With r2SCAN+rVV10, we obtain for Fm-3m GeTe(111) on Pna21 ZnCl2(100), fit 2 an ideal work of separation (W_sep) of 0.369 J/m2, a shortest distance across the interface of 2.50 Å and an interfacial dipole of -1.60 eV. Calculations on P-6m2 NbN(10-10) on Fm-3m TaC(100) with r2SCAN+rVV10 yield an ideal work of separation (W_sep) of 1.15 J/m2, a shortest distance across the interface of 2.18 Å and a work function of NbN minus that of TaC of 1.79 eV. With r²SCAN, we obtain for the ThNiAs₂(1 1 1) surface in #129 an E_surf of 1.14 J/m2. With r2SCAN+rVV10, we obtain for R-3c LaCuO3(01-12) on Amm2 BaTiO3(100), fit 2 (remark: this method failed a lab check: work of separation) an ideal work of separation (W_sep) of 3.04 J/m2.